{"compound": "Ba2Pd2SiGe5", "space_group": "Amm2", "system": "+1.2% [010]/[100] shear strain", "method": "r²SCAN", "remark": "without LO-TO splitting", "maximum zone-center phonon frequency (no LO-TO splitting) [cm-1]": 269}